We ran r2SCAN+rVV10 on the reaction Si-O + HF → Si-F + H-O of one molecule with one Si-O bond in SiOₓ (amorphous, x = 1.75, cell formula Si40O70) (in the pre-reactive complex for attack at Si in 4-fold O coordination, at a typical 1.62 Å bond to a leaving O that links 2 Si at an angle of 135°) (remark: the glass is a bond-switching model) and found that its Bader atomic charge Q of the attacked silicon centre is 3.27 e, its leaving O Bader charge is -1.62 e, its net Bader charge on the reacting molecule's F is -0.80 e and its transferred-H Bader charge is 0.76 e.

We ran r2SCAN+rVV10 on the reaction Si-CH3 + H2 → Si-H + CH4 of one molecule with one Si-CH3 bond in Si36N22C28H54 model of a-SiCN:H at 39 at% H (at one 1.86 Å bond picked for a low transition state, with the attacked Si bonded to 3 N and 1 C, and the leaving C to 3 H and 1 Si at angles of 109°, 112° and 113° to the bond, before the molecule comes) (remark: the glass is a bond-switching model) and found that its Bader atomic charge Q of the attacked silicon centre is 3.03 e and its leaving C Bader charge is -0.72 e.

We ran r2SCAN+rVV10 on the reaction Si-C + H2O → Si-OH + H-C of one molecule with one Si-C bond in amorphous SiOCN (hydrogen content 11 at.%, cell composition Si40O40N18C10H14) (at one 1.88 Å bond picked as typical, with the attacked Si bonded to 2 O, 1 N and 1 C, and the leaving C to 2 H and 2 Si at angles of 106°, 106° and 129° to the bond, at the transition state) (remark: the glass is a bond-switching model) and found that its Bader atomic charge Q of the attacked silicon centre is 3.16 e, its leaving C Bader charge is -1.37 e, its net Bader charge on the reacting molecule's O is -1.42 e and its transferred-H Bader charge is 0.57 e.

When the reaction Si-O + HF → Si-F + H-O of one molecule with one Si-O bond in amorphous SiOC (9 at.% C, no H, modeled as Si42C10O64) (before the molecule arrives, at one 1.67 Å bond selected for its low-energy transition state, attacked Si coordinated to 4 O, leaving O to 2 Si at 133° to that bond) is calculated with r2SCAN+rVV10 (remark: the glass is a bond-switching model), the Bader atomic charge Q of the attacked silicon centre is 3.26 e and the leaving O Bader charge is -1.61 e.

When the reaction Si-H + H2O → Si-OH + H2 of one molecule with one Si-H bond in amorphous silicon nitride with excess silicon and 13 at.% incorporated H (SiN:H, simulated as Si52N56H16) (at one 1.49 Å bond picked for a low transition state, with the attacked Si bonded to 1 H, 2 N and 1 Si, and the leaving H to 1 Si, with the molecule beside it, before it reacts) is calculated with r2SCAN+rVV10 (remark: the glass is a bond-switching model), the Bader atomic charge Q of the attacked silicon centre is 2.55 e, the leaving H Bader charge is -0.68 e, the net Bader charge on the reacting molecule's O is -1.36 e and the transferred-H Bader charge is 0.66 e.

We ran r2SCAN+rVV10 on the reaction Si-C + HCl → Si-Cl + H-C of one molecule with one Si-C bond in amorphous organosilicate dielectric (SiCOH) with a CH2 bridge fraction of 0.25 (model composition Si32C16O48H32) (at the saddle point for cleavage of one 1.87 Å bond selected for a low-lying TS, attacked Si coordinated to 2 O and 2 C, departing C to 2 H and 2 Si at 109°, 110° and 111° relative to that bond) (remark: the glass is a bond-switching model) and found that its Bader atomic charge Q of the attacked silicon centre is 2.97 e, its leaving C Bader charge is -0.94 e, its net Bader charge on the reacting molecule's Cl is -0.76 e and its transferred-H Bader charge is 0.02 e.

When the reaction Si-F + HCl → Si-Cl + HF of one molecule with one Si-F bond in fluorosilicate glass (SiOF) with 7% F (modelled as Si36F8O68) (at one 1.58 Å bond picked for a low transition state, with the attacked Si bonded to F at 1.58, O at 1.60, O at 1.61 and O at 1.61 Å, and the leaving F to 1 Si, with the molecule beside it, before it reacts) is calculated with r2SCAN+rVV10 (remark: the glass is a bond-switching model), the Bader atomic charge Q of the attacked silicon centre is 3.28 e, the leaving F Bader charge is -0.85 e, the net Bader charge on the reacting molecule's Cl is -0.34 e and the transferred-H Bader charge is 0.36 e.

We ran r2SCAN+rVV10 on the reaction Si-N + H2 → Si-H + H-N of one molecule with one Si-N bond in a-SiN:H ([H] = 20 at.%, cell composition Si44N62H26) (at the transition state for one representative 1.8 Å Si–N bond, attacked Si coordinated by 4 N, leaving N by 3 Si at 113° and 140° to that bond) (remark: the glass is a bond-switching model) and found that its Bader atomic charge Q of the attacked silicon centre is 3.04 e, its leaving N Bader charge is -2.12 e, its Bader charge of the molecule's attacking hydrogen is -0.55 e and its transferred-H Bader charge is 0.37 e.

When the reaction Si-O + HF → Si-F + H-O of one molecule with one Si-O bond in normal-density amorphous SiO2 generated by bond switching (one 1.61 Å bond taken as typical, in a 141° Si–O–Si linkage with 4 O on the attacked Si and 2 Si on the leaving-group O, once the product has formed) is calculated with r2SCAN+rVV10 (remark: the glass is a bond-switching model), the Bader atomic charge Q of the attacked silicon centre is 3.27 e, the leaving O Bader charge is -1.46 e, the net Bader charge on the reacting molecule's F is -0.86 e and the transferred-H Bader charge is 0.67 e.

We ran r2SCAN+rVV10 on the reaction Si-N + H2 → Si-H + H-N of one molecule with one Si-N bond in amorphous SiBCN (hydrogen content 8 at.%, cell composition Si28B24N54C8H10) (at one 1.86 Å bond picked for a low transition state, with the attacked Si bonded to 3 N and 1 C, and the leaving N to 3 Si at angles of 107° and 119° to the bond, in the product) (remark: the glass is a bond-switching model) and found that its Bader atomic charge Q of the attacked silicon centre is 2.90 e, its leaving N Bader charge is -1.94 e, its Bader charge of the molecule's attacking hydrogen is -0.67 e and its transferred-H Bader charge is 0.42 e.

We ran r2SCAN+rVV10 on the reaction Si-N + H2S → Si-SH + H-N of one molecule with one Si-N bond in amorphous Si3N4 (at one 1.65 Å bond picked for a low transition state and for a low product, with the attacked Si bonded to 4 N, and the leaving N to 3 Si at angles of 118° and 132° to the bond, before the molecule comes) (remark: a learned potential made the glass) and found that its Bader atomic charge Q of the attacked silicon centre is 3.07 e and its leaving N Bader charge is -2.32 e.

When the reaction Si-N + NH3 → Si-NH2 + H-N of one molecule with one Si-N bond in amorphous Si4O5N2 (at one 1.71 Å bond picked as typical, with the attacked Si bonded to 1 O and 3 N, and the leaving N to 3 Si at angles of 113° and 119° to the bond, with the molecule beside it, before it reacts) is calculated with r2SCAN+rVV10 (remark: a learned potential made the glass; other bonds change too), the Bader atomic charge Q of the attacked silicon centre is 3.13 e, the leaving N Bader charge is -2.32 e, the net Bader charge on the reacting molecule's N is -1.33 e and the transferred-H Bader charge is 0.46 e.

We ran r2SCAN+rVV10 on the reaction Si-CH3 + H2O → Si-OH + CH4 of one molecule with one Si-CH3 bond in porous low-k organosilicate glass (SiCOH) with two methyl groups per three Si atoms (simulated as Si27C18O45H54) (single representative site, Si-C length 1.84 Å, attacked Si coordination 3 O + 1 C, leaving C coordination 3 H + 1 Si, angles at C of 110, 111 and 111 deg to the bond, intact molecule beside it) (remark: the glass is a bond-switching model) and found that its Bader atomic charge Q of the attacked silicon centre is 3.15 e, its leaving C Bader charge is -0.74 e, its net Bader charge on the reacting molecule's O is -1.24 e and its transferred-H Bader charge is 0.61 e.

When the reaction Si-Si + HCl → Si-Cl + H-Si of one molecule with one Si-Si bond in amorphous SiC:H dielectric whose H atomic fraction is 42% (represented by Si40C44H60) (at one 2.39 Å bond picked as typical, with the attacked Si bonded to 1 H, 2 C and 1 Si, and the leaving Si to 2 C and 2 Si at angles of 95°, 115° and 130° to the bond, at the transition state) is calculated with r2SCAN+rVV10 (remark: the glass is a bond-switching model; the highest of 2 saddles), the Bader atomic charge Q of the attacked silicon centre is 2.41 e, the leaving Si Bader charge is 1.42 e, the net Bader charge on the reacting molecule's Cl is -0.55 e and the transferred-H Bader charge is -0.23 e.

When the reaction Si-O + NH3 → Si-NH2 + H-O of one molecule with one Si-O bond in non-crystalline MgSiO3 (at one 1.65 Å bond picked for a low transition state, with the attacked Si bonded to 4 O, and the leaving O to 1 Si and 2 Mg at angles of 93° and 113° to the bond, in the product) is calculated with r2SCAN+rVV10 (remark: a learned potential made the glass; other bonds change too), the Bader atomic charge Q of the attacked silicon centre is 3.19 e, the leaving O Bader charge is -1.40 e, the net Bader charge on the reacting molecule's N is -1.70 e and the transferred-H Bader charge is 0.59 e.

When the reaction Si-N + HF → Si-F + H-N of one molecule with one Si-N bond in amorphous Si2N2O (at one 1.76 Å bond picked for a low product, with the attacked Si bonded to 2 O and 2 N, and the leaving N to 3 Si at angles of 116° and 130° to the bond, in the product) is calculated with r2SCAN+rVV10 (remark: a learned potential made the glass; the molecule splits at another bond first; the attacked bond doesn't fully break), the Bader atomic charge Q of the attacked silicon centre is 3.24 e, the leaving N Bader charge is -1.98 e, the net Bader charge on the reacting molecule's F is -0.87 e and the transferred-H Bader charge is 0.45 e.

When the reaction Si-O + HF → Si-F + H-O of one molecule with one Si-O bond in BPSG oxide with atomic ratios B/Si = 3/14 and P/Si = 2/14 (simulation cell Si28B6P4O75) (at one 1.61 Å bond picked for a low product, with the attacked Si bonded to 4 O, and the leaving O to 1 B and 1 Si at an angle of 130° to the bond, at the transition state) is calculated with r2SCAN+rVV10 (remark: the glass is a bond-switching model), the Bader atomic charge Q of the attacked silicon centre is 3.27 e, the leaving O Bader charge is -1.57 e, the net Bader charge on the reacting molecule's F is -0.79 e and the transferred-H Bader charge is 0.69 e.

We ran r2SCAN+rVV10 on the reaction Si-OH + H2 → Si-H + H2O of one molecule with one Si-OH bond in amorphous SiO2 containing one OH for every six silicon atoms (simulated as Si36O75H6) (at one 1.6 Å bond picked for a low product, with the attacked Si bonded to 4 O, and the leaving O to 1 H and 1 Si at an angle of 118° to the bond, at the transition state) (remark: the glass is a bond-switching model; the highest of 2 saddles) and found that its Bader atomic charge Q of the attacked silicon centre is 3.23 e, its leaving O Bader charge is -1.42 e, its Bader charge of the molecule's attacking hydrogen is -0.58 e and its transferred-H Bader charge is 0.53 e.

We ran r2SCAN+rVV10 on the reaction Si-C + HF → Si-F + H-C of one molecule with one Si-C bond in Si46N32C26H28 model of a-SiCN:H at 21 at% H (cleavage product of one typical scissile bond (1.91 Å), from attack at Si bearing 2 N and 2 C, leaving-group C attached to 1 H and 3 Si at 97°, 112° and 127° to the original bond) (remark: the glass is a bond-switching model) and found that its Bader atomic charge Q of the attacked silicon centre is 2.99 e, its leaving C Bader charge is -1.32 e, its net Bader charge on the reacting molecule's F is -0.87 e and its transferred-H Bader charge is -0.08 e.

When the reaction Si-O + NH3 → Si-NH2 + H-O of one molecule with one Si-O bond in phosphosilicate glass with one P to eight Si (modelled as Si32P4O74) (at one 1.62 Å bond picked as typical, with the attacked Si bonded to 4 O, and the leaving O to 2 Si at an angle of 131° to the bond, before the molecule comes) is calculated with r2SCAN+rVV10 (remark: the glass is a bond-switching model), the Bader atomic charge Q of the attacked silicon centre is 3.26 e and the leaving O Bader charge is -1.62 e.

When the reaction Si-Si + HF → Si-F + H-Si of one molecule with one Si-Si bond in amorphous SiOₓ with x = 1.5 (modelled as Si44O66) (at one 2.33 Å bond picked for a low transition state, with the attacked Si bonded to 2 O and 2 Si, and the leaving Si to 2 O and 2 Si at angles of 101°, 111° and 122° to the bond, before the molecule comes) is calculated with r2SCAN+rVV10 (remark: the glass is a bond-switching model), the Bader atomic charge Q of the attacked silicon centre is 1.68 e and the leaving Si Bader charge is 1.66 e.

When the reaction Si-O + H2O → Si-OH + H-O of one molecule with one Si-O bond in non-crystalline La2Si2O7 (at one 1.59 Å bond picked as typical, with the attacked Si bonded to 4 O, and the leaving O to 1 Si and 2 La at angles of 95° and 119° to the bond, with the molecule beside it, before it reacts) is calculated with r2SCAN+rVV10 (remark: a learned potential made the glass; other bonds change too), the Bader atomic charge Q of the attacked silicon centre is 3.22 e, the leaving O Bader charge is -1.53 e, the net Bader charge on the reacting molecule's O is -1.37 e and the transferred-H Bader charge is 0.65 e.

When the reaction Si-CH3 + NH3 → Si-NH2 + CH4 of one molecule with one Si-CH3 bond in organosilica glass (SiCOH) with equimolar CH3 and Si (model composition Si22C22O33H66) (at the saddle point for cleavage of one 1.84 Å bond selected for a low-lying TS, attacked Si coordinated to 3 O and 1 C, departing C to 3 H and 1 Si at 110°, 111° and 113° relative to that bond) is calculated with r2SCAN+rVV10 (remark: the glass is a bond-switching model), the Bader atomic charge Q of the attacked silicon centre is 3.17 e, the leaving C Bader charge is -0.43 e, the net Bader charge on the reacting molecule's N is -1.53 e and the transferred-H Bader charge is 0.50 e.